Simulation summary

When the Σ7 (321)[-111] symmetric tilt grain boundary in rock-salt HfN is calculated with PBEsol + Landauer transport (remark: the same calculation in r2SCAN missed its lab check on pure metals' clean boundaries), the specific resistance is 1.51 fΩ m², the mean electron reflection probability is 63.7 % and the Landauer conductance per area is 0.4221 ×10¹⁵ S/m².
We ran LAK + Landauer transport on the fcc Ir(111)/N-terminated rocksalt TaN(111)/fcc Ir(111) heterostructure with a TaN thickness of 7 atomic planes (layers given from bottom to top, coincidence supercell of 4:3:4 surface cells, strain ≤ 0.7%, close-packed directions rotated by 30° then 30° from one crystal to the next, both leads in the same orientation) (remark: the same calculation in r2SCAN missed its lab check on sharp joins of pure metals; an idealized interface; a layer is distorted or partly rebuilt) and found that its specific resistance is 51.0 fΩ m², its mean electron reflection probability is 99.0 % and its Landauer conductance per area is 0.01940 ×10¹⁵ S/m².
When the CsCl-type IrAl(110) / 4 atomic planes of rock-salt TiN(001) / CsCl-type IrAl(110) junction (written from the bottom layer up, lattice-matched with 7:10:7 surface cells, strains up to 0.6%, close-packed rows misoriented by 9° at the lower interface and 9° at the upper) is calculated with LAK + Landauer transport (remark: the same calculation in r2SCAN missed its lab check on sharp joins of pure metals; an idealized interface), the specific resistance is 17.6 fΩ m², the mean electron reflection probability is 83.0 % and the Landauer conductance per area is 0.04723 ×10¹⁵ S/m².
We ran r2SCAN + Landauer transport on the stack of N-terminated rock-salt TaN(111) (bottom) and fcc Rh(111) (top) (written bottom/top, 3:4 surface unit cells matched, mismatch strain up to 0.1%, each crystal twisted by 30° from the previous one (close-packed rows)) (remark: this method missed its lab check on sharp joins of pure metals; an idealized interface; a layer is distorted or partly rebuilt; it has moments that may be an artifact) and found that its specific resistance is 11.9 fΩ m², its mean electron reflection probability (incident from the lower TaN) is 95.2 %, its mean electron reflection probability (incident from the upper Rh) is 96.3 % and its Landauer conductance per area is 0.08079 ×10¹⁵ S/m².
When the Σ7 (0001) twist grain boundary in hcp Hf is calculated with PBEsol + Landauer transport (remark: the same calculation in r2SCAN missed its lab check; may include another fault beside the boundary), the specific resistance is 2.36 fΩ m², the mean electron reflection probability is 58.7 % and the Landauer conductance per area is 0.2484 ×10¹⁵ S/m².